{"compound": "KNaMg2Sn4O10F2", "space_group": "C2/m", "method": "SevenNet-l3i5 (machine-learned potential)", "modulus of rigidity (Hill average) [GPa]": 17.92, "aggregate Young's modulus Y (VRH) [GPa]": 45.88, "polycrystalline Poisson's ratio ν (Hill average)": 0.280, "aggregate compressional wave velocity V_P [km/s]": 3.862, "polycrystalline transverse sound velocity [km/s]": 2.133, "Debye characteristic temperature from elastic data [K]": 277.9}